- (110) MgO/ZnO superlattice in the rock-salt structure, alternating 1 and 1 cation layers, stress-free, space group P4/mmm: DFT (PBEsol) (remark: not checked against measurements) minimum Γ-point optical phonon wavenumber (8-atom cell, without LO/TO splitting) 144 cm⁻¹, highest Γ-point optical phonon frequency (8-atom cell, without LO-TO splitting) 497 cm⁻¹